Calculated properties

According to r²SCAN, a Σ11(113) grain boundary in Mo with vacancies at both the loose site and the tight site has a grain boundary segregation energy per defect of -3.03 eV, an interfacial energy of the grain boundary of 2.045 J/m², a volume expansion per unit boundary area of 0.302 Å and a GB resistance-area product (RA) of 0.833 fΩ m².
At the r2SCAN (our DFT code, on a learned potential's structure, mesh ang: 32) level, a Σ17(530) boundary in molybdenum whose interstice 2 is occupied by oxygen shows a grain boundary segregation energy per defect of -2.20 eV.
According to HSE06 (VASP, on a learned potential's structure, coarse mesh), the O-substituted (10-11) grain boundary of Ru (small-volume site) has a grain boundary segregation energy per defect of -1.18 eV and an interfacial energy of the grain boundary of -0.84 J/m².